Task: estimate the r2SCAN meta-GGA result for crystalline Ni on amorphous Al2O3 with 4.5 O/nm² between them (remark: a learned potential made the glass; this method failed its lab check).
Answer: effective work function 5.576 eV

Task: estimate the HSE06 + SOC result for AlAs/In0.5625Ga0.4375P on GaAs(001).
Answer: electron barrier from the first layer into the second -0.020 eV, hole barrier from the first layer into the second -0.116 eV, calculated first layer's gap 1.971 eV and calculated second layer's gap 1.835 eV

Q: What does r2SCAN meta-GGA give for the NiSb–diamond(100) interface?
A: The interface energy is 3.96 J/m².

Q: What does HSE06 + SOC give for Zn0.25Cd0.75S0.8125Se0.1875/Zn0.25Mg0.75S0.75Te0.25 on InP(001)?
A: The electron barrier from the first layer into the second is 0.915 eV, the hole barrier from the first layer into the second is -0.225 eV, the calculated first layer's gap is 2.033 eV and the calculated second layer's gap is 2.723 eV.

Q: What does r2SCAN+rVV10 give for P21/c Ca3WO6(10-1) on Fm-3m MgSe(100)?
A: The work of separation is 1.06 J/m², the shortest distance across is 1.92 Å and the interface dipole is 0.29 eV.

Task: estimate the dielectric-dependent PBE0 result for the a-Hf0.9La0.1O1.95/GaN interface (remark: a learned potential made the glass).
Answer: calculated insulator gap 6.077 eV

Task: estimate the r2SCAN+rVV10 result for CuPd(110)/HfSiO4(100) (remark: this method failed a lab check: a work of adhesion's change between two substrates).
Answer: work of separation 1.00 J/m², work of adhesion (at most twice the metal's surface energy) 1.00 J/m² and contact angle 119 degrees

Q: What does r2SCAN+rVV10 give for tetragonal Ba2PbO4(001)/SiC(100) (F-43m)?
A: The work of separation is 3.28 J/m², the shortest distance across is 1.61 Å and the interface dipole is -2.82 eV.

Q: What does r2SCAN meta-GGA give for the NiSi–Si(110) interface, with Au segregation?
A: The interface energy is 1.21 J/m².

Q: What does r2SCAN+rVV10 with HSE06 band edges give for the trigonal BaMg2As2(0001)/orthorhombic La3TaO7(110) heterojunction?
A: The valence offset (film less substrate) is 2.82 eV and the conduction offset (film less substrate) is -0.54 eV.

Q: What does r2SCAN with HSE06 band edges give for LaRh3 on AlGaN2(0001) (remark: this method failed its lab check)?
A: The electron barrier is 1.62 eV and the hole barrier is 2.56 eV.

Task: estimate the r2SCAN+rVV10 result for Hf(0001)/C49-type TiSi2(001) (remark: this method failed its lab check).
Answer: work of separation 4.00 J/m², work of adhesion (at most twice the metal's surface energy) 4.00 J/m² and contact angle 32 degrees